DFT results

ωB97M-V//ωB97X-D3(BJ) predicts that gaseous MoClBr4 (name: tetrabromochloromolybdenum) has an E(anion//anion) − E(anion//neutral) of -0.77 eV.

ωB97M-V//ωB97X-D3(BJ) predicts that gaseous MoBr5 (name: molybdenum pentabromide) has an E(anion//anion) − E(anion//neutral) of -0.73 eV.

ωB97M-V//ωB97X-D3(BJ) gives gaseous ReO2 (name: rhenium dioxide) an E(anion//anion) − E(anion//neutral) of -0.02 eV.

ωB97M-V//ωB97X-D3(BJ) predicts that gaseous MoCl4(NEt2) (name: tetrachloro(diethylamido)molybdenum) has an E(anion//anion) − E(anion//neutral) of -0.77 eV.

ωB97M-V//ωB97X-D3(BJ) predicts that gaseous W(CO)(PH3) (name: carbonyl(phosphine)tungsten) (remark: spin-contaminated) has an E(anion//anion) − E(anion//neutral) of -0.04 eV.

ωB97M-V//ωB97X-D3(BJ) predicts that gaseous VS2 (name: vanadium disulfide) has an E(anion//anion) − E(anion//neutral) of -0.31 eV.

ωB97M-V//ωB97X-D3(BJ) predicts that gaseous SnCl3(NC4H8) (name: trichloro(pyrrolidino)tin) has an E(anion//anion) − E(anion//neutral) of -1.47 eV.

ωB97M-V//ωB97X-D3(BJ) predicts that gaseous MoO(Me-amd) (name: (N,N'-dimethylacetamidinato)oxomolybdenum) (remark: a ground state's spin is unsure; spin-contaminated) has an E(anion//anion) − E(anion//neutral) of -0.09 eV.

ωB97M-V//ωB97X-D3(BJ) gives gaseous Rh(Me-amd)2 (name: bis(N,N'-dimethylacetamidinato)rhodium) an E(anion//anion) − E(anion//neutral) of -0.21 eV.

ωB97M-V//ωB97X-D3(BJ) gives gaseous TaCl4(NHtBu) (name: (tert-butylamido)tetrachlorotantalum) an E(anion//anion) − E(anion//neutral) of -0.44 eV.

ωB97M-V//ωB97X-D3(BJ) gives gaseous SnCl3(OEt) (name: trichloro(ethoxo)tin) an E(anion//anion) − E(anion//neutral) of -1.36 eV.

ωB97M-V//ωB97X-D3(BJ) gives gaseous InCl(OtBu) (name: (tert-butoxo)chloroindium) an E(anion//anion) − E(anion//neutral) of -0.66 eV.

ωB97M-V//ωB97X-D3(BJ) gives gaseous Ir(allyl)2 (name: bis(allyl)iridium) an E(anion//anion) − E(anion//neutral) of -0.18 eV.

ωB97M-V//ωB97X-D3(BJ) predicts that gaseous RhF2Cl (name: chlorodifluororhodium) (remark: a ground state's spin is unsure) has an E(anion//anion) − E(anion//neutral) of -0.42 eV.

ωB97M-V//ωB97X-D3(BJ) predicts that gaseous WBr2 (name: tungsten dibromide) (remark: a ground state's spin is unsure) has an E(anion//anion) − E(anion//neutral) of -0.33 eV.

ωB97M-V//ωB97X-D3(BJ) gives gaseous IrO(OH)2 (name: dihydroxooxoiridium) (remark: a ground state's spin is unsure) an E(anion//anion) − E(anion//neutral) of -0.37 eV.

ωB97M-V//ωB97X-D3(BJ) gives gaseous Fe(dmbd) (name: (2,3-dimethylbutadiene)iron) (remark: a ground state's spin is unsure; spin-contaminated; the ion may have a lower form) an E(anion//anion) − E(anion//neutral) of 0.05 eV.

ωB97M-V//ωB97X-D3(BJ) predicts that gaseous ScF (name: scandium monofluoride) (remark: spin-contaminated) has an E(anion//anion) − E(anion//neutral) of -0.08 eV.

ωB97M-V//ωB97X-D3(BJ) predicts that gaseous CoCl2(PH3) (name: dichloro(phosphine)cobalt) has an E(anion//anion) − E(anion//neutral) of -0.21 eV.

ωB97M-V//ωB97X-D3(BJ) predicts that gaseous GaCl2(OiPr) (name: dichloro(isopropoxo)gallium) has an E(anion//anion) − E(anion//neutral) of -1.43 eV.

ωB97M-V//ωB97X-D3(BJ) gives gaseous CrI2 (name: chromium diiodide) an E(anion//anion) − E(anion//neutral) of -0.34 eV.

ωB97M-V//ωB97X-D3(BJ) gives gaseous TaI (name: tantalum monoiodide) (remark: a ground state's spin is unsure; not a one-electron transition, so may not be a spectrum's first strong band) an E(anion//anion) − E(anion//neutral) of -0.14 eV.

ωB97M-V//ωB97X-D3(BJ) gives gaseous WH3 (name: tungsten trihydride) an E(anion//anion) − E(anion//neutral) of -0.38 eV.

ωB97M-V//ωB97X-D3(BJ) predicts that gaseous Co(CO)(NO)(N2) (name: carbonyl(dinitrogen)(nitrosyl)cobalt) (remark: spin-contaminated) has an E(anion//anion) − E(anion//neutral) of -0.35 eV.